Computed values

[transition-state theory on HSE06-D3(BJ)//r2SCAN+rVV10] amorphous SiO₂ film surface with an areal OH density of 4.1/nm², reaction O-H* + Mo(C6H6)2 → O-Mo(C6H6)(C6H6·H)* at a full inhibitor layer of bis(dimethylamino)dimethylsilane (bound by SiMe2(NMe2)2 + H* → SiC4H12N* + C2H7N; 2.1 per nm²), less one molecule per cell,, 1.45 nm² cell, gas at 10 Pa (remark: not checked against measurements; a spectator ligand has slipped on or left its metal; one patch of a glass that a learned potential made; the reference layer relaxed to a lower form; the slab has a lower form; with estimated vibrations): Arrhenius activation energy for reaction from the adsorbed state (250 °C) = 2.04 eV, log10 k_fwd (k_fwd in s⁻¹, adsorbed reactant) at 250 °C = -7.7, log10 of the back-reaction rate constant in s⁻¹ at 250 °C = -1.2
[r2SCAN on HSE06 geometries] ZnGaInO₄ (P2/m, monoclinic), complex formed by the fluorine interstitial and a magnesium atom occupying a zinc lattice site, Ga and Zn ordered in rows, charge 0, spin 1/2, about C1 symmetry, nucleus: Ga with 4 O at 1.81 to 1.86 Å, 1.81 Å from the atom with the most spin (remark: a lower, rearranged state exists): ⁶⁹Ga quadrupolar coupling constant C_Q = -11.6 MHz, net unpaired spin inside the atomic Voronoi polyhedron = -0.008 electrons